Calculated properties

r2SCAN+rVV10 predicts that orthorhombic SnOF2 (#29) has an E_exfol of 18.7 meV Å⁻², an E_exf of 31 meV atom⁻¹, an exfoliation energy from a more stable stacking of 19.3 meV Å⁻² and an ionisation energy of the monolayer of 10.59 eV. r2SCAN+rVV10 gives tetragonal Bi (#139) an E_exfol of 37.7 meV Å⁻², an E_exf of 200 meV atom⁻¹, a density of states D(EF) of the free-standing layer of 0.37 per eV per atom, a work function of the layer of 3.78 eV and a layer thickness d (between outermost atomic centres) of 2.96 angstrom. r2SCAN+rVV10 predicts that tetragonal PbAcO2Br (#107) has an E_exfol of 28.3 meV Å⁻², an E_exf of 99 meV atom⁻¹, an electrostatic potential step across the monolayer of 1.81 eV and a layer thickness d (between outermost atomic centres) of 4.07 angstrom. r2SCAN+rVV10 predicts that Co(C2H8N2)(C2O4) (P-1) has an E_exfol of 32.7 meV Å⁻², an E_exf of 67 meV atom⁻¹, an ionisation energy of the monolayer of 4.99 eV and a depth of the monolayer conduction band minimum below the vacuum level of 3.10 eV. r2SCAN+rVV10 predicts that orthorhombic CuRh2F11 (#45) has an E_exfol of 11.9 meV Å⁻², an E_exf of 30 meV atom⁻¹, an ionisation energy of the monolayer of 8.86 eV, a depth of the monolayer conduction band minimum below the vacuum level of 8.68 eV and a single-layer total magnetization of 4 μB per formula unit. r2SCAN+rVV10 gives orthorhombic SiSe (#36) an E_exfol of 16.8 meV Å⁻², an E_exf of 58 meV atom⁻¹, an ionisation energy of the monolayer of 4.98 eV and a depth of the monolayer conduction band minimum below the vacuum level of 4.16 eV. r2SCAN+U+rVV10 gives rhombohedral TiGeO3 (#148) an E_exfol of 15.8 meV Å⁻², an E_exf of 34 meV atom⁻¹, an ionisation energy of the monolayer of 6.05 eV and a depth of the monolayer conduction band minimum below the vacuum level of 4.02 eV. r2SCAN+rVV10 gives orthorhombic Ni2Se2BrCl (#25) an E_exfol of 19.5 meV Å⁻², an E_exf of 56 meV atom⁻¹, a density of states D(EF) of the free-standing layer of 0.47 per eV per atom, an electrostatic potential step across the monolayer of 0.37 eV and a layer thickness d (between outermost atomic centres) of 5.13 angstrom. r2SCAN+rVV10 predicts that monoclinic MgPu2Br6 (#12) has an E_exfol of 11.7 meV Å⁻², an E_exf of 53 meV atom⁻¹, an ionisation energy of the monolayer of 4.42 eV and a depth of the monolayer conduction band minimum below the vacuum level of 4.20 eV. r2SCAN+rVV10 gives triclinic YAsS4 (#2) an E_exfol of 14.8 meV Å⁻², an E_exf of 53 meV atom⁻¹, an ionisation energy of the monolayer of 6.99 eV and a depth of the monolayer conduction band minimum below the vacuum level of 4.92 eV. r2SCAN+rVV10 gives monoclinic Mn2NbS6 (#12) an E_exfol of 20.2 meV Å⁻², an E_exf of 65 meV atom⁻¹, an exfoliation energy from a more stable stacking of 21.5 meV Å⁻², a density of states D(EF) of the free-standing layer of 0.29 per eV per atom and a work function of the layer of 5.51 eV. r2SCAN+rVV10 predicts that BiNi2Te2 (P63/mmc) has an E_exfol of 29.5 meV Å⁻², an E_exf of 80 meV atom⁻¹, a density of states D(EF) of the free-standing layer of 0.50 per eV per atom, a work function of the layer of 4.91 eV and a layer thickness d (between outermost atomic centres) of 5.17 angstrom. r2SCAN+U+rVV10 predicts that rhombohedral NiI2 (#166) has an E_exfol of 14.9 meV Å⁻², an E_exf of 67 meV atom⁻¹ and an ionisation energy of the monolayer of 6.06 eV. r2SCAN+rVV10 predicts that triclinic C12H13O9Rb (#2) has an E_exfol of 27.2 meV Å⁻², an E_exf of 32 meV atom⁻¹, an ionisation energy of the monolayer of 5.65 eV and a depth of the monolayer conduction band minimum below the vacuum level of 1.16 eV. r2SCAN+rVV10 gives tetragonal Pd5SnTe2 (#139) an E_exfol of 34.5 meV Å⁻², an E_exf of 69 meV atom⁻¹, a density of states D(EF) of the free-standing layer of 0.41 per eV per atom, a work function of the layer of 4.52 eV and a layer thickness d (between outermost atomic centres) of 7.34 angstrom. r2SCAN+rVV10 gives orthorhombic LiTl2CuSe2 (#72) an E_exfol of 25.8 meV Å⁻², an E_exf of 72 meV atom⁻¹ and an ionisation energy of the monolayer of 3.69 eV. r2SCAN+U+rVV10 predicts that orthorhombic CrCl2F (#71) has an E_exfol of 13.9 meV Å⁻², an E_exf of 45 meV atom⁻¹, an ionisation energy of the monolayer of 7.62 eV and a depth of the monolayer conduction band minimum below the vacuum level of 5.05 eV. r2SCAN+rVV10 predicts that monoclinic CuGeS3 (#11) has an E_exfol of 21.4 meV Å⁻², an E_exf of 95 meV atom⁻¹, a density of states D(EF) of the free-standing layer of 0.25 per eV per atom, an electrostatic potential step across the monolayer of 0.20 eV and a layer thickness d (between outermost atomic centres) of 2.81 angstrom. r2SCAN+rVV10 gives monoclinic CaSnS2 (#11) an E_exfol of 36.7 meV Å⁻², an E_exf of 76 meV atom⁻¹ and an ionisation energy of the monolayer of 4.29 eV. r2SCAN+rVV10 gives monoclinic SbAsO4 (#11) an E_exfol of 29.4 meV Å⁻², an E_exf of 81 meV atom⁻¹ and an ionisation energy of the monolayer of 6.99 eV. r2SCAN+rVV10 predicts that InSnF3 (Cmc21) has an E_exfol of 15.5 meV Å⁻², an E_exf of 36 meV atom⁻¹ and an exfoliation energy from a more stable stacking of 21.9 meV Å⁻². r2SCAN+rVV10 gives monoclinic BaCaNi (#11) an E_exfol of 41.6 meV Å⁻², an E_exf of 175 meV atom⁻¹, a density of states D(EF) of the free-standing layer of 0.67 per eV per atom, a work function of the layer of 2.46 eV and a single-layer total magnetization of 0.08 μB per formula unit. r2SCAN+rVV10 predicts that orthorhombic YSeCl (#59) has an E_exfol of 13.6 meV Å⁻², an E_exf of 51 meV atom⁻¹, an ionisation energy of the monolayer of 6.60 eV and a depth of the monolayer conduction band minimum below the vacuum level of 3.82 eV. r2SCAN+rVV10 predicts that Pu3BrCl7 (P3m1) has an E_exfol of 9.0 meV Å⁻², an E_exf of 51 meV atom⁻¹, an electrostatic potential step across the monolayer of 0.04 eV and a single-layer total magnetization of 16 μB per formula unit.